Calculated properties

We ran r2SCAN on r2SCAN+rVV10 geometries on reacted SiH2I2 (split into SiH (on Ta), H (on Ta) and 2 × I (on Ta)) on clean Ta(110) (coverage 0.81 per nm²) (remark: other products may be lower) and found that its adsorbate-modified work function is 4.37 eV. When *NH3 → *NH2 + *H on CH2CHCH2*-precovered Mo(321), 2.7 CH2CHCH2* nm⁻² (1.11 nm² cell) is calculated with rev-vdW-DF2 (remark: this method missed its lab check on clean surfaces' barriers), the ETS − EIS, with the adsorbed reactant as initial state is 0.59 eV, the Ea of the reverse step, with the products adsorbed apart as the reference is 1.87 eV and the change in transition-state energy from the clean surface, with both energies relative to the gas is 0.29 eV. We ran binary-encounter-Bethe (BEB) theory on G0W0 levels//ωB97X-D3(BJ) on gaseous CrO2HEt (name: ethylhydridodioxochromium) (remark: not checked against measurements) and found that its σ_ion (total, electron impact, 12 eV) is 0.194 Å², its σ_ion (total, electron impact, 15 eV) is 1.28 Å², its σ_ion (total, electron impact, 20 eV) is 3.85 Å², its σ_ion (total, electron impact, 30 eV) is 7.79 Å², its σ_ion (total, electron impact, 50 eV) is 11.4 Å² and its σ_ion (total, electron impact, 70 eV) is 12.5 Å². We ran HSE06 on r2SCAN geometries on an O atom (bonded to 4 In; 3.81 Å from the defect) at an O vacancy (charge +2; the missing O was bonded to 2 In and 1 Zn; nearest metals Zn at 2.3 Å, In at 2.5 Å, In at 2.9 Å, Zn at 3.2 Å and In at 3.2 Å) in amorphous In-Zn mixed oxide with a molar In-to-Zn ratio of 5:1 (remark: such values missed their lab check; a learned potential made the glass) and found that its NQCC C_Q for ¹⁷O is 4.48 MHz. We ran r2SCAN molecular dynamics on one impact of a neutral 35 eV Ar atom on bare Ru(0001) (incident along the normal, aimed at a point 0.1 Å from the highest Ru atom, on a line that passes 0.10 Å from Ru at the top and 1.48 Å from Ru 2.0 Å below the top, slab at 0 K, depths below the host's highest atom, negative above it) (remark: one trajectory, not a mean) and found that its nearest-neighbor distance of the projectile at t = 1 fs is 4.12 Å, its nearest-neighbor distance of the projectile at t = 6 fs is 3.47 Å, its nearest-neighbor distance of the projectile at t = 11 fs is 2.82 Å, its nearest-neighbor distance of the projectile at t = 16 fs is 2.17 Å, its nearest-neighbor distance of the projectile at t = 21.4 fs is 1.55 Å and its nearest-neighbor distance of the projectile at t = 25.1 fs is 1.40 Å. When an ordered monolayer of the alcohol C4H10O (R-OH → RO* + H*, R = butyl, H* on a surface anion) on bare AlN(10-10) (3.24 molecules per nm², 1 per cell) is calculated with rev-vdW-DF2 (remark: this kind of calculation missed its lab check; such tilts were far too large), the inclination of the molecular tails to the surface normal is 85 deg. We ran HSE06 on r2SCAN geometries on BP (F-43m) with C on 3.12% of the P sites (1.3×10²¹ cm⁻³) (periodic array of neutral dopants, at the undoped r2SCAN lattice, no spin-orbit coupling) (remark: not checked against measurements) and found that its free-hole density normalized to the dopant density (p/N_dop) is 1 and its calculated band gap of the pristine host is 1.963 eV. When a surface Hf atom (bonded to 5 O, and to O of the adsorbate; 0.8 Å below the adsorbate-free surface's top heavy atom; one of 2 alike) beside intact adsorbed Si(OEt)4 on pristine (001) facet of m-HfO2 (coverage 0.95 per nm²) is calculated with r2SCAN ΔSCF on r2SCAN+rVV10 geometries (remark: its lab check passed, but had no case like this; the surface is metastable, as it has a lower form; partly dissociated, with a bond stretched by over 18%; its calibration, in a metal, may not carry over; at best metastable, as a reacted form is lower; less sure for a transition metal in a compound), the Hf 4f7/2 core-level binding energy (CLBE, from the surface's pre-adsorption vacuum level, aligned to one measured peak) is 22.13 eV.